{"compound": "AuLaO2", "space_group": "P6_3/mmc", "method": "MACE-MPA-0 (machine-learned potential)", "formation energy [eV per atom]": -1.92}
{"compound": "BeSnSb2", "space_group": "I-42d", "method": "r2SCAN", "formation energy [eV per atom]": -0.04}